We ran r²SCAN on nickel substituting for iridium (Ni_Ir) in hexagonal Y₅Ir₃ in P6₃/mcm (1 in 12) and found that its electronic DOS in a window of about ±0.4 eV centered on the Fermi energy is 0.700 states/eV per atom. We ran r²SCAN on tetragonal ordered YTe₀.₅Se₀.₅ in P4mm and found that its electronic DOS in a window of about ±0.4 eV centered on the Fermi energy is 0.484 states/eV per atom. We ran LDA on Sn5Te7 in P-3m1 and found that its electronic DOS in a window of about ±0.4 eV centered on the Fermi energy is 0.501 states/eV per atom, its Voigt–Reuss–Hill shear modulus is 9.54 GPa, its E_Hill is 26.71 GPa, its elastic constant C11 is 63.79 GPa, its elastic constant C12 is 37.46 GPa and its elastic constant C13 is 39.64 GPa. When a neutral Zn-on-Ge antisite (site 3 of 3) in Ca2Zn3GaGe4 in P-4m2 (30-atom cell) is calculated with PBEsol, the electronic DOS in a window of about ±0.4 eV centered on the Fermi energy is 0.281 states/eV per atom. When hafnium substituting for yttrium (Hf_Y) (next to 5 P and 1 Se) in tetragonal Y₄P₃Se in I4/mmm (1 in 16) is calculated with LDA, the electronic DOS in a window of about ±0.4 eV centered on the Fermi energy is 0.261 states/eV per atom. We ran optB88-vdW on a neutral cobalt monovacancy (V_Co) in tetragonal ZrWCoSi₂ in I4̄m2 (25-atom cell) and found that its electronic DOS in a window of about ±0.4 eV centered on the Fermi energy is 0.922 states/eV per atom, its DOS spin polarization near EF is -12.36 %, its net spin magnetic moment per cell is 5.246 μ_B and its largest local spin magnetic moment μ_spin is 0.874 μ_B. We ran r²SCAN on a neutral platinum monovacancy (V_Pt) in trigonal PtAuGa₂ in P3̄m1 (36-atom cell) and found that its electronic DOS in a window of about ±0.4 eV centered on the Fermi energy is 0.357 states/eV per atom. When a neutral Sr vacancy (14-fold site) in Sr3Ga8 in P-1 (44-atom cell) is calculated with rev-vdW-DF2, the electronic DOS in a window of about ±0.4 eV centered on the Fermi energy is 0.420 states/eV per atom. When tungsten substituting for yttrium (W_Y) in tetragonal yttrium dicarbide (1 in 16) is calculated with r²SCAN, the electronic DOS in a window of about ±0.4 eV centered on the Fermi energy is 0.246 states/eV per atom. We ran LDA on a neutral Sc-on-P antisite (site 2 of 2) in Sc5ZrP6 in C2/m (36-atom cell) and found that its electronic DOS in a window of about ±0.4 eV centered on the Fermi energy is 0.378 states/eV per atom. We ran mBEEF on a neutral nickel monovacancy (V_Ni) (next to 8 Mo and 4 W) in tetragonal ordered W₁.₅Mo₁.₅Ni in P4mm (32-atom cell) and found that its electronic DOS in a window of about ±0.4 eV centered on the Fermi energy is 0.856 states/eV per atom. When hexagonal Y₃PtAl₃Si₂ in P6̄2m is calculated with PBEsol, the electronic DOS in a window of about ±0.4 eV centered on the Fermi energy is 0.375 states/eV per atom. We ran OFR2 on monoclinic Zn₂AlIn₂MnS₈ in C2/m and found that its electronic DOS in a window of about ±0.4 eV centered on the Fermi energy is 0.136 states/eV per atom, its DOS spin polarization near EF is 98.88 % and its largest local spin magnetic moment μ_spin is 3.786 μ_B. When Li substituting for Ga in MnRh2Ga in P4/mmm (1 in 8) is calculated with r2SCAN+rVV10, the electronic DOS in a window of about ±0.4 eV centered on the Fermi energy is 0.538 states/eV per atom, the DOS spin polarization near EF is 44.41 %, the net spin magnetic moment per cell is 34.79 μ_B and the largest local spin magnetic moment μ_spin is 3.896 μ_B. When palladium substituting for aluminum (Pd_Al) in L12 Pt₃Al (25% Pd) is calculated with r2SCAN+SOC, the electronic DOS in a window of about ±0.4 eV centered on the Fermi energy is 0.788 states/eV per atom. When a neutral tin antisite on the gold site (Sn_Au) (next to 1 Ag, 6 In and 1 Sn) in triclinic AgIn₆Au₅Sn₃ in P1 (30-atom cell) is calculated with r2SCAN+D3(BJ)-ATM, the electronic DOS in a window of about ±0.4 eV centered on the Fermi energy is 0.319 states/eV per atom.